Simulation summary

Formula & System & Functional & Remark & net magnetic moment (spin only) in charge state +4 [μ_B] & Shortest bond length of the Si atom, to N, charge state +4 [Å] & Intrinsic atomic orbital (IAO) partial charge of Si in charge state +4 [e] \\
\hline
Si on C's site near the interface of nitrided SiO2 on the polar faces of 4H-SiC & 0.7 Å into the 4H-SiC from interface 1, the Si face, (0001), of 4H-SiC against nitrided SiO2, at a site bonded to 4 Si & DFT-HSE06 & one site in one model; its rebonding leaves an atom further out short of a bond & 0.00 & 1.705 & 0.92 \\